1. Ba4IrAuI2 (space group P2/m): r2SCAN+rVV10 plasma energy ħω_p 2.68 eV, root-mean-square Fermi velocity 3.95 ×10⁵ m/s, ρλ 28.6 ×10⁻¹⁶ Ω m², minimum unscreened plasma frequency 1.69 eV, ω_p,max 3.17 eV, ρλ product along the best axis 21.9 ×10⁻¹⁶ Ω m²
2. BaNiAuSn2 (space group P4/nmm): r2SCAN meta-GGA plasma energy ħω_p 4.71 eV, root-mean-square Fermi velocity 6.26 ×10⁵ m/s, ρλ 14.5 ×10⁻¹⁶ Ω m², minimum unscreened plasma frequency 4.27 eV, ω_p,max 4.92 eV, ρλ product along the best axis 12.9 ×10⁻¹⁶ Ω m²
3. YAgGa (space group P-62m): r2SCAN meta-GGA plasma energy ħω_p 3.83 eV, root-mean-square Fermi velocity 4.63 ×10⁵ m/s, ρλ 16.5 ×10⁻¹⁶ Ω m², minimum unscreened plasma frequency 3.07 eV, ω_p,max 5.01 eV, ρλ product along the best axis 10.2 ×10⁻¹⁶ Ω m²
4. CaPt5As (space group P4/mmm): r2SCAN meta-GGA plasma energy ħω_p 4.41 eV, root-mean-square Fermi velocity 6.42 ×10⁵ m/s, ρλ 17.9 ×10⁻¹⁶ Ω m², minimum unscreened plasma frequency 3.92 eV, ω_p,max 4.63 eV, ρλ product along the best axis 16.2 ×10⁻¹⁶ Ω m²
5. LaCuC (space group C2/m): r2SCAN meta-GGA plasma energy ħω_p 3.52 eV, root-mean-square Fermi velocity 3.94 ×10⁵ m/s, ρλ 17.3 ×10⁻¹⁶ Ω m², minimum unscreened plasma frequency 2.74 eV, ω_p,max 3.95 eV, ρλ product along the best axis 14.5 ×10⁻¹⁶ Ω m²
6. Ru2Si (space group Cm): r2SCAN meta-GGA plasma energy ħω_p 3.77 eV, root-mean-square Fermi velocity 3.36 ×10⁵ m/s, ρλ 13.1 ×10⁻¹⁶ Ω m², minimum unscreened plasma frequency 2.23 eV, ω_p,max 5.20 eV, ρλ product along the best axis 7.73 ×10⁻¹⁶ Ω m²
7. CuSbSe3 (space group Cmc2_1): r2SCAN+rVV10 plasma energy ħω_p 2.32 eV, root-mean-square Fermi velocity 2.62 ×10⁵ m/s, ρλ 26.2 ×10⁻¹⁶ Ω m², minimum unscreened plasma frequency 1.53 eV, ω_p,max 2.70 eV, ρλ product along the best axis 20.4 ×10⁻¹⁶ Ω m²
8. CaYNiS3 (space group Cmcm): r2SCAN meta-GGA plasma energy ħω_p 1.48 eV, root-mean-square Fermi velocity 2.34 ×10⁵ m/s, ρλ 55.5 ×10⁻¹⁶ Ω m², minimum unscreened plasma frequency 0.38 eV, ω_p,max 2.09 eV, ρλ product along the best axis 26.5 ×10⁻¹⁶ Ω m²
9. ScZrAs2 (space group R-3m): r2SCAN meta-GGA plasma energy ħω_p 4.82 eV, root-mean-square Fermi velocity 6.40 ×10⁵ m/s, ρλ 14.4 ×10⁻¹⁶ Ω m², minimum unscreened plasma frequency 4.56 eV, ω_p,max 4.94 eV, ρλ product along the best axis 13.8 ×10⁻¹⁶ Ω m²
10. La3Pt4Cu2 (space group C2/m): r2SCAN meta-GGA plasma energy ħω_p 3.09 eV, root-mean-square Fermi velocity 4.38 ×10⁵ m/s, ρλ 23.7 ×10⁻¹⁶ Ω m², minimum unscreened plasma frequency 2.29 eV, ω_p,max 3.50 eV, ρλ product along the best axis 19.3 ×10⁻¹⁶ Ω m²
11. SrRhGe (space group P4/nmm): r2SCAN+rVV10 plasma energy ħω_p 3.46 eV, root-mean-square Fermi velocity 4.98 ×10⁵ m/s, ρλ 20.8 ×10⁻¹⁶ Ω m², minimum unscreened plasma frequency 3.19 eV, ω_p,max 3.96 eV, ρλ product along the best axis 16.4 ×10⁻¹⁶ Ω m²
12. PtAuZn2 (space group P4/mmm): r2SCAN meta-GGA plasma energy ħω_p 7.64 eV, root-mean-square Fermi velocity 10.5 ×10⁵ m/s, ρλ 10.2 ×10⁻¹⁶ Ω m², minimum unscreened plasma frequency 6.76 eV, ω_p,max 9.14 eV, ρλ product along the best axis 8.16 ×10⁻¹⁶ Ω m²
13. ordered Mg0.75Zn0.25Pt3 (space group P4/mmm): r2SCAN meta-GGA plasma energy ħω_p 5.78 eV, root-mean-square Fermi velocity 4.48 ×10⁵ m/s, ρλ 7.53 ×10⁻¹⁶ Ω m², minimum unscreened plasma frequency 5.38 eV, ω_p,max 5.97 eV, ρλ product along the best axis 7.08 ×10⁻¹⁶ Ω m²
14. Sr2Au5Ga3 (space group P-4m2): r2SCAN meta-GGA plasma energy ħω_p 4.94 eV, root-mean-square Fermi velocity 9.12 ×10⁵ m/s, ρλ 19.3 ×10⁻¹⁶ Ω m², minimum unscreened plasma frequency 2.58 eV, ω_p,max 5.76 eV, ρλ product along the best axis 14.4 ×10⁻¹⁶ Ω m²
15. Tb2Au2In (space group P4/mbm): r2SCAN meta-GGA plasma energy ħω_p 3.79 eV, root-mean-square Fermi velocity 4.42 ×10⁵ m/s, ρλ 17.4 ×10⁻¹⁶ Ω m², minimum unscreened plasma frequency 2.87 eV, ω_p,max 5.16 eV, ρλ product along the best axis 10.1 ×10⁻¹⁶ Ω m²
16. SnTa3S6 (space group P6_3/mcm): r2SCAN meta-GGA plasma energy ħω_p 2.36 eV, root-mean-square Fermi velocity 4.23 ×10⁵ m/s, ρλ 37.8 ×10⁻¹⁶ Ω m², minimum unscreened plasma frequency 0.57 eV, ω_p,max 2.86 eV, ρλ product along the best axis 25.8 ×10⁻¹⁶ Ω m²
17. IrPd5Al6 (space group Immm): r2SCAN meta-GGA plasma energy ħω_p 5.85 eV, root-mean-square Fermi velocity 7.11 ×10⁵ m/s, ρλ 10.9 ×10⁻¹⁶ Ω m², minimum unscreened plasma frequency 5.45 eV, ω_p,max 6.11 eV, ρλ product along the best axis 9.59 ×10⁻¹⁶ Ω m²
18. Y2AcS4 (space group Cmcm): r2SCAN meta-GGA plasma energy ħω_p 2.52 eV, root-mean-square Fermi velocity 4.80 ×10⁵ m/s, ρλ 42.2 ×10⁻¹⁶ Ω m², minimum unscreened plasma frequency 1.55 eV, ω_p,max 3.70 eV, ρλ product along the best axis 22.0 ×10⁻¹⁶ Ω m²
19. Ti5Pd4Cu (space group Pmmm): r2SCAN meta-GGA plasma energy ħω_p 3.86 eV, root-mean-square Fermi velocity 3.40 ×10⁵ m/s, ρλ 11.8 ×10⁻¹⁶ Ω m², minimum unscreened plasma frequency 2.67 eV, ω_p,max 4.74 eV, ρλ product along the best axis 8.36 ×10⁻¹⁶ Ω m²
20. La6Ir3As (space group P2_1/m): r2SCAN meta-GGA plasma energy ħω_p 1.62 eV, root-mean-square Fermi velocity 2.34 ×10⁵ m/s, ρλ 47.9 ×10⁻¹⁶ Ω m², minimum unscreened plasma frequency 1.40 eV, ω_p,max 1.80 eV, ρλ product along the best axis 39.0 ×10⁻¹⁶ Ω m²
21. Sc2NiSn6 (space group Cmmm): r2SCAN meta-GGA plasma energy ħω_p 4.36 eV, root-mean-square Fermi velocity 7.32 ×10⁵ m/s, ρλ 19.9 ×10⁻¹⁶ Ω m², minimum unscreened plasma frequency 2.92 eV, ω_p,max 5.15 eV, ρλ product along the best axis 14.6 ×10⁻¹⁶ Ω m²
22. NdPdCd2 (space group Cmcm): r2SCAN meta-GGA plasma energy ħω_p 3.44 eV, root-mean-square Fermi velocity 4.95 ×10⁵ m/s, ρλ 22.2 ×10⁻¹⁶ Ω m², minimum unscreened plasma frequency 2.34 eV, ω_p,max 4.29 eV, ρλ product along the best axis 14.7 ×10⁻¹⁶ Ω m²
23. Sr2Pt2Ag (space group C2/c): r2SCAN meta-GGA plasma energy ħω_p 3.29 eV, root-mean-square Fermi velocity 5.66 ×10⁵ m/s, ρλ 27.2 ×10⁻¹⁶ Ω m², minimum unscreened plasma frequency 2.65 eV, ω_p,max 3.82 eV, ρλ product along the best axis 22.2 ×10⁻¹⁶ Ω m²
24. CuCm2O4 (space group I4/mmm): r2SCAN+U plasma energy ħω_p 0.98 eV, root-mean-square Fermi velocity 1.83 ×10⁵ m/s, ρλ 100 ×10⁻¹⁶ Ω m², minimum unscreened plasma frequency 0.44 eV, ω_p,max 1.16 eV, ρλ product along the best axis 74.9 ×10⁻¹⁶ Ω m²
25. Y4HfN5 (space group I4): r2SCAN meta-GGA plasma energy ħω_p 3.95 eV, root-mean-square Fermi velocity 7.72 ×10⁵ m/s, ρλ 24.7 ×10⁻¹⁶ Ω m², minimum unscreened plasma frequency 3.80 eV, ω_p,max 4.24 eV, ρλ product along the best axis 21.5 ×10⁻¹⁶ Ω m²
26. SrAu5Ga (space group I-4m2): r2SCAN meta-GGA plasma energy ħω_p 4.47 eV, root-mean-square Fermi velocity 7.04 ×10⁵ m/s, ρλ 19.1 ×10⁻¹⁶ Ω m², minimum unscreened plasma frequency 4.35 eV, ω_p,max 4.53 eV, ρλ product along the best axis 18.2 ×10⁻¹⁶ Ω m²
27. La5P4O (space group I4): r2SCAN+rVV10 plasma energy ħω_p 2.61 eV, root-mean-square Fermi velocity 5.36 ×10⁵ m/s, ρλ 39.8 ×10⁻¹⁶ Ω m², minimum unscreened plasma frequency 2.38 eV, ω_p,max 3.01 eV, ρλ product along the best axis 31.0 ×10⁻¹⁶ Ω m²
28. Na2Au2Si (space group C2/c): r2SCAN meta-GGA plasma energy ħω_p 4.12 eV, root-mean-square Fermi velocity 7.28 ×10⁵ m/s, ρλ 22.7 ×10⁻¹⁶ Ω m², minimum unscreened plasma frequency 2.93 eV, ω_p,max 5.44 eV, ρλ product along the best axis 13.8 ×10⁻¹⁶ Ω m²
29. Ti6Pd5Au (space group Cmmm): r2SCAN meta-GGA plasma energy ħω_p 4.77 eV, root-mean-square Fermi velocity 4.15 ×10⁵ m/s, ρλ 9.49 ×10⁻¹⁶ Ω m², minimum unscreened plasma frequency 4.43 eV, ω_p,max 5.33 eV, ρλ product along the best axis 7.93 ×10⁻¹⁶ Ω m²
30. MgHfZnSn (space group Pmmm): r2SCAN meta-GGA plasma energy ħω_p 5.42 eV, root-mean-square Fermi velocity 7.89 ×10⁵ m/s, ρλ 14.2 ×10⁻¹⁶ Ω m², minimum unscreened plasma frequency 5.02 eV, ω_p,max 5.71 eV, ρλ product along the best axis 13.2 ×10⁻¹⁶ Ω m²
31. La3Mg3PdAu2 (space group P-62m): r2SCAN meta-GGA plasma energy ħω_p 3.59 eV, root-mean-square Fermi velocity 3.91 ×10⁵ m/s, ρλ 15.8 ×10⁻¹⁶ Ω m², minimum unscreened plasma frequency 3.38 eV, ω_p,max 3.97 eV, ρλ product along the best axis 13.5 ×10⁻¹⁶ Ω m²
32. MoCrPt6 (space group P4/mmm): r2SCAN meta-GGA plasma energy ħω_p 3.89 eV, root-mean-square Fermi velocity 3.55 ×10⁵ m/s, ρλ 12.9 ×10⁻¹⁶ Ω m², minimum unscreened plasma frequency 2.85 eV, ω_p,max 4.31 eV, ρλ product along the best axis 10.6 ×10⁻¹⁶ Ω m²